Calculated properties

When a surface Hf atom (bonded to 6 O, and to S of the adsorbate; 3.3 Å below the adsorbate-free surface's top heavy atom) beside intact adsorbed HexSH on amorphous HfO₂ surface with OH at an areal density of 6.7 nm⁻² (surface concentration Γ = 0.84 nm⁻²) is calculated with r2SCAN+rVV10 (remark: one small patch, and a learned potential made the glass), the shortest bond length Hf-O is 1.99 Å, the longest bond length Hf-O is 2.26 Å and the bond length Hf-S (to the adsorbate) is 2.95 Å.